First-principles data

Compound & Case & Functional & Remark & Result \\
\hline
gaseous Hf(EtCp)(NMe2)2 & name: bis(dimethylamido)(ethylcyclopentadienyl)hafnium & G0W0@ωB97X-D3(BJ)//ωB97X-D3(BJ) & not checked against measurements & ionization energy of occupied level 1, counted from the highest, degenerate levels grouped 5.4 eV; ionization energy of occupied level 2, counted from the highest, degenerate levels grouped 7.8 eV; ionization energy of occupied level 3, counted from the highest, degenerate levels grouped 8.2 eV; ionization energy of occupied level 4, counted from the highest, degenerate levels grouped 8.6 eV; ionization energy of occupied level 5, counted from the highest, degenerate levels grouped 8.8 eV; ionization energy of occupied level 6, counted from the highest, degenerate levels grouped 10.9 eV \\
gaseous InH2Ph & name: dihydrido(phenyl)indium & G0W0@ωB97X-D3(BJ)//ωB97X-D3(BJ) & - & ionization energy of occupied level 1, counted from the highest, degenerate levels grouped 9.2 eV \\
gaseous AlO2 & name: aluminium dioxide & G0W0@ωB97X-D3(BJ)//ωB97X-D3(BJ) & not checked against measurements & ionization energy of occupied level 1, counted from the highest, degenerate levels grouped 10.4 eV; ionization energy of occupied level 2, counted from the highest, degenerate levels grouped 10.6 eV; ionization energy of occupied level 3, counted from the highest, degenerate levels grouped 11.7 eV; ionization energy of occupied level 4, counted from the highest, degenerate levels grouped 13.7 eV; ionization energy of occupied level 5, counted from the highest, degenerate levels grouped 14.6 eV; ionization energy of occupied level 6, counted from the highest, degenerate levels grouped 15.2 eV \\
gaseous Nb(vinyl)Cl4 & name: tetrachloro(vinyl)niobium & G0W0@ωB97X-D3(BJ)//ωB97X-D3(BJ) & not checked against measurements & ionization energy of occupied level 1, counted from the highest, degenerate levels grouped 10.4 eV; ionization energy of occupied level 2, counted from the highest, degenerate levels grouped 10.9 eV; ionization energy of occupied level 3, counted from the highest, degenerate levels grouped 11.3 eV; ionization energy of occupied level 4, counted from the highest, degenerate levels grouped 11.6 eV; ionization energy of occupied level 5, counted from the highest, degenerate levels grouped 11.9 eV; ionization energy of occupied level 6, counted from the highest, degenerate levels grouped 12.6 eV \\
gaseous Hf(NMe2)3(OH) & name: tris(dimethylamido)(hydroxo)hafnium & G0W0@ωB97X-D3(BJ)//ωB97X-D3(BJ) & not checked against measurements & ionization energy of occupied level 1, counted from the highest, degenerate levels grouped 8.1 eV; ionization energy of occupied level 2, counted from the highest, degenerate levels grouped 10.7 eV; ionization energy of occupied level 3, counted from the highest, degenerate levels grouped 11.0 eV; ionization energy of occupied level 4, counted from the highest, degenerate levels grouped 11.6 eV; ionization energy of occupied level 5, counted from the highest, degenerate levels grouped 12.8 eV; ionization energy of occupied level 6, counted from the highest, degenerate levels grouped 13.6 eV \\
gaseous W(PF3)4 & name: tetrakis(trifluorophosphine)tungsten & G0W0@ωB97X-D3(BJ)//ωB97X-D3(BJ) & not checked against measurements & ionization energy of occupied level 1, counted from the highest, degenerate levels grouped 8.7 eV; ionization energy of occupied level 2, counted from the highest, degenerate levels grouped 8.9 eV; ionization energy of occupied level 3, counted from the highest, degenerate levels grouped 12.4 eV; ionization energy of occupied level 4, counted from the highest, degenerate levels grouped 12.8 eV; ionization energy of occupied level 5, counted from the highest, degenerate levels grouped 13.3 eV; ionization energy of occupied level 6, counted from the highest, degenerate levels grouped 14.8 eV \\
gaseous SiEtF3 & name: ethyltrifluorosilane & G0W0@ωB97X-D3(BJ)//ωB97X-D3(BJ) & - & ionization energy of occupied level 1, counted from the highest, degenerate levels grouped 12.3 eV; ionization energy of occupied level 2, counted from the highest, degenerate levels grouped 13.5 eV; ionization energy of occupied level 3, counted from the highest, degenerate levels grouped 13.9 eV; ionization energy of occupied level 4, counted from the highest, degenerate levels grouped 15.4 eV; ionization energy of occupied level 5, counted from the highest, degenerate levels grouped 15.5 eV; ionization energy of occupied level 6, counted from the highest, degenerate levels grouped 15.7 eV \\
gaseous Rh(hfac)(C2H4) & name: (ethylene)(hexafluoroacetylacetonato)rhodium & G0W0@ωB97X-D3(BJ)//ωB97X-D3(BJ) & not checked against measurements & ionization energy of occupied level 1, counted from the highest, degenerate levels grouped 8.1 eV; ionization energy of occupied level 2, counted from the highest, degenerate levels grouped 8.5 eV; ionization energy of occupied level 3, counted from the highest, degenerate levels grouped 9.2 eV; ionization energy of occupied level 4, counted from the highest, degenerate levels grouped 9.2 eV; ionization energy of occupied level 5, counted from the highest, degenerate levels grouped 10.1 eV; ionization energy of occupied level 6, counted from the highest, degenerate levels grouped 10.9 eV \\